{"formula": "tetragonal Sr2PdPt4Sn3", "sg": "No. 115", "xc": "DFT-r2SCAN", "L*": 78, "CIELAB a*": 4, "CIE 1976 b* coordinate": 7, "C* (CIELAB color)": 8}